thermal ALD of Ru on Ru(0001) from Ru(acac)2(CO)2, then NH3, doses: 10 Pa for 2 s then 100 Pa for 10 s, with 5 s purges, acac: acetylacetonate
functional: a mean-field microkinetic model on rev-vdW-DF2 (worse than guessing on published processes)
remark: this model missed its lab check; the model has no sink for the precursor's carbon, so any that stays limits growth; rests on which adsorbates are assumed to crowd each other; the precursor may go on decomposing, so the real window may end far lower; the film may be impure
lower limit of the ALD temperature window (scanned from 50 to 400 °C): 400 °C

thermal atomic layer deposition of rhodium from [Rh(C₂H₄)₂(acac)] and H₂O₂ on the Rh(111) surface, doses: 10 Pa for 2 s then 100 Pa for 10 s, with 5 s purges, acac: acetylacetonate
functional: a mean-field microkinetic model on rev-vdW-DF2 (worse than guessing on published processes)
remark: this model missed its lab check; the model has no sink for the precursor's carbon, so any that stays limits growth; rests on which adsorbates are assumed to crowd each other; the precursor may go on decomposing, so the real window may end far lower; the film may be impure
lower limit of the ALD temperature window (scanned from 50 to 400 °C): 200 °C

Ir(acac)(CO)₂/O₃ thermal ALD process for Ir on Ir(211), doses: 10 Pa for 2 s then 100 Pa for 10 s, with 5 s purges, acac: acetylacetonate
functional: a mean-field microkinetic model on rev-vdW-DF2 (worse than guessing on published processes)
remark: this model missed its lab check; every site acts as a step edge in the model; the precursor already loosens a ligand as it lands; the model has no sink for the precursor's carbon, so any that stays limits growth; rests on which adsorbates are assumed to crowd each other; the precursor may go on decomposing, so the real window may end far lower; the film may be impure
lower limit of the ALD temperature window (scanned from 50 to 400 °C): 200 °C

thermal ALD of Mo on Mo(110) from MoHCp(CO)3, then H2O2, doses: 10 Pa for 2 s then 100 Pa for 10 s, with 5 s purges
functional: a mean-field microkinetic model on RPBE//rev-vdW-DF2 (worse than guessing on published processes)
remark: this model missed its lab check; the model has no sink for the precursor's carbon, so any that stays limits growth; saturation is unsure, as dense layers rebuild the surface; near this end, growth that counts as self-limited may still rise with the dose
lower limit of the ALD temperature window (scanned from 50 to 400 °C): 325 °C

thermal CoSi ALD on the Co/Si termination of CoSi(100) with an added H₂ pulse after each Co(iPr-dad)2/Si₂Cl₆ sequence, doses: 10 Pa for 2 s then 100 Pa for 10 s then 100 Pa for 10 s, with 5 s purges, iPr-dad: 1,4-diisopropyl-1,4-diazabutadiene
functional: a mean-field microkinetic model on optB88-vdW//rev-vdW-DF2 (worse than guessing on published processes)
remark: this model missed its lab check; growth from the precursor alone may be false; the model has no sink for the precursor's carbon, so any that stays limits growth; some by-products' volatility is assumed
lower limit of the ALD temperature window (scanned from 50 to 400 °C): 200 °C